Calculated properties

Formula	Case	Theory	Remark	Result
formation of cyclo[CH2CH2CH2CHCH]* and H* from cyclo[CH2CH2CH2CH2CH]* on the Pt(111) facet	-	RPBE//rev-vdW-DF2	not checked against measurements	energy of reaction with all species adsorbed separately -0.24 eV
decomposition of adsorbed CCH2CH2CCCHCHC to adsorbed CCH2CH2C and adsorbed CCHCHC on Ir(111) with 3.9 preadsorbed N atoms per nm²	simulation cell of 1.03 nm² in the surface plane	RPBE//rev-vdW-DF2	not checked against measurements	energy of reaction with all species adsorbed separately 0.12 eV
reaction Ni(EtCp)2* + H* → Ni(EtCp)* + EtCpH* on Al-terminated NiAl(100)	EtCpH: 1-ethylcyclopentadiene	rev-vdW-DF2	this method puts whole depositions too far uphill	energy of reaction with all species adsorbed separately -3.38 eV
the reaction CH3OH* → CH3O* + H* on Rh(111) precovered with 1.9 (MeCp) per nm²	1.57 nm² cell	rev-vdW-DF2	not checked against measurements	energy of reaction with all species adsorbed separately -0.16 eV
amorphous SiO2 with an areal OH density of 4.1 groups/nm²	reaction O-H* + O-VCl3* → (O)2VCl2* + HCl (later ligand exchange; following O-H* + VCl4 → O-VCl3* + HCl; the grafted V is bonded to one O and one OH of the surface), 1.45 nm² slab cell	HSE06-D3(BJ)//r2SCAN+rVV10 with a CCSD(T) cluster correction	not checked against measurements; one patch of a glass that a learned potential made	ΔE to the non-interacting products (reaction energy) 0.66 eV; reaction energy with products still adsorbed 0.31 eV; product desorption energy 0.35 eV
decomposition of adsorbed CH3OH to adsorbed CH3 and adsorbed OH on Mo(110) with 10.7 preadsorbed O atoms per nm²	simulation cell of 1.12 nm² in the surface plane	rev-vdW-DF2	not checked against measurements; the layer has a lower arrangement that the search missed	energy of reaction with all species adsorbed separately -1.37 eV
c-[C(C(CH)(CH3))CHCHC(CH3)(O)CHCH]* + O* → c-[C(C(CH)(CH3))CCHC(CH3)(O)CHCH]* + OH* on Ru(10-11)	-	r2SCAN+rVV10//rev-vdW-DF2	not checked against measurements	energy of reaction with all species adsorbed separately 0.19 eV
the reaction Hf(cyclo[CCHCHCHCH])CpCl2* → HfCpCl2* + cyclo[CCHCHCHCH]* on Hf/N-terminated HfN(100)	-	rev-vdW-DF2	this method puts whole depositions too far uphill	energy of reaction with all species adsorbed separately 0.57 eV
reaction Al(CH3)2Cl2* → Al(CH3)Cl2* + CH3* on Al-terminated D0₂₃-ZrAl3(110)	-	rev-vdW-DF2	this method puts whole depositions too far uphill	energy of reaction with all species adsorbed separately -0.44 eV
*RuH(PF3)3 → *Ru(PF3)3 + *H on the Al/Ru-terminated RuAl(110) facet	-	r2SCAN+rVV10//rev-vdW-DF2	this method puts whole depositions too far uphill; the slab's lower magnetic state isn't used	energy of reaction with all species adsorbed separately -0.36 eV